First-principles data

* Sr$_{2}$MgTe$_{3}$ (P-3m1): PET-OMAD-S (machine-learned potential) ΔE$_{f}$ -1.41 eV/atom
* Hf$_{7}$Te (Fm-3m): AM05 (remark: doubtful: it includes the strain energy of another functional's geometry) ΔE$_{f}$ -0.11 eV/atom
* Ta4Ni (I4/m): PET-OMat-S (machine-learned potential) ΔE$_{f}$ -0.01 eV/atom
* MgLi$_{2}$SiS$_{2}$Se$_{2}$ (Pm), Pm ordering, 50% unlike pairs: DFT (LDA) (remark: doubtful: it includes the strain energy of another functional's geometry) ΔE$_{f}$ -1.10 eV/atom
* NbRu$_{4}$Al (F-43m): RPA@r²SCAN ΔE$_{f}$ 0.02 eV/atom
* HfCo2Ni2In3 (P-4m2): DFT-r2SCAN ΔE$_{f}$ -0.19 eV/atom
* La$_{4}$PdAg$_{3}$ (Pmm2): vdW-DF2 (remark: doubtful: it includes the strain energy of another functional's geometry) ΔE$_{f}$ -0.44 eV/atom
* Ir$_{2}$CoNiAl$_{4}$ (P4mm): DFT-r2SCAN ΔE$_{f}$ -0.83 eV/atom
* Ti4Ru2NiAl9 (P4mm): DFT-HSE06 ΔE$_{f}$ -0.48 eV/atom
* ruthenium monosilicide (P4/nmm): PET-OMat-S (machine-learned potential) ΔE$_{f}$ -0.48 eV/atom [observed: RuSi (phase not stated): formation enthalpy = -67 kJ/mol, or -0.347 eV/atom (298 K)]
* MoSn$_{2}$Se$_{3}$Te$_{3}$ (P3m1): SCAN+rVV10 ΔE$_{f}$ -0.15 eV/atom
* Cd$_{4}$Hg$_{3}$S$_{6}$Se (R3m): PET-OMat-S+D3(BJ) (machine-learned potential) ΔE$_{f}$ -0.45 eV/atom
* Mn$_{5}$Ga$_{6}$ (Immm): MACE-MPA-0 (machine-learned potential) ΔE$_{f}$ -0.14 eV/atom
* MgInSnPb (P4mm): DFT-r2SCAN ΔE$_{f}$ -0.01 eV/atom
* CsFeSb (P4/nmm): DFT (LDA) (remark: doubtful: it includes the strain energy of another functional's geometry) ΔE$_{f}$ -0.06 eV/atom
* LiRuNiGa (F-43m): PET-OMat-S (machine-learned potential) ΔE$_{f}$ -0.15 eV/atom
* YTiNO$_{2}$ (I2$_{1}$2$_{1}$2$_{1}$): DFT-HSE06 ΔE$_{f}$ -2.88 eV/atom
* RuCuAl2 (P4/mmm): DFT (LDA) ΔE$_{f}$ -0.52 eV/atom
* silver gallium selenide (P4$_{2}$/m): OFR2 ΔE$_{f}$ -0.38 eV/atom [observed: AgGaSe2 (I-42d): formation enthalpy = -239.4 kJ/mol (298 K, EMF)]
* Rb$_{4}$BeAsP (R3m): DFT-HSE06 ΔE$_{f}$ -0.42 eV/atom
* Ni2HfGe2 (I4/mmm): MS0 ΔE$_{f}$ -0.53 eV/atom
* W$_{5}$TaNi$_{2}$ (P-4m2): OFR2 (remark: doubtful: it includes the strain energy of another functional's geometry) ΔE$_{f}$ 0.12 eV/atom
* SrMgNiPdSi$_{2}$ (P2$_{1}$/m): DFT-r2SCAN ΔE$_{f}$ -0.60 eV/atom
* TlAlPAs (I4$_{1}$md): PBEsol+D3 ΔE$_{f}$ -0.01 eV/atom